Computed values

When LiRhS2 (space group P-3m1) is calculated with r2SCAN, the lowest optical phonon at the zone centre (negative if imaginary) is 178.3 cm⁻¹, the mean electronic relative permittivity is 11.67 and the long-wavelength refractive index (mean over directions) is 3.416.
When gamma-phosphorus(V) nitride is calculated with PET-OMat-S (machine-learned potential), the mean lattice thermal conductivity at 300 K is 71.35 W/(m K) and the mean lattice thermal conductivity at 300 K with a single isotope of each element is 71.49 W/(m K).
We ran HSE06 on La2InNiB2N2 (space group P-4m2) and found that its calculated band gap is 0.0 eV.
When tetragonal Ti4CuHg3 (space group I4/mmm) is calculated with PBEsol, the volume is 17 Å³/atom.
We ran r2SCAN on trigonal CdHgZn2S4 (space group P3m1) and found that its lowest optical phonon at the zone centre (negative if imaginary) is 23.81 cm⁻¹, its mean lattice thermal conductivity at 300 K is 2.358 W/(m K), its lattice thermal conductivity across the c axis at 300 K is 2.979 W/(m K) and its mean lattice thermal conductivity at 300 K with a single isotope of each element is 2.402 W/(m K).
We ran r2SCAN on cubic trihafnium tetranitride (-1.5% [110] uniaxial strain) (remark: without LO-TO splitting) and found that its highest zone-center phonon is 707 cm-1.
We ran HSE06 on Ru5Ni (space group P4/mmm) (on the lattice of Fe5Ni) (remark: without LO-TO splitting) and found that its highest zone-center phonon is 254 cm-1.
We ran r2SCAN on TiAuAl (space group P-6m2) (remark: without LO-TO splitting) and found that its highest zone-center phonon is 342 cm-1.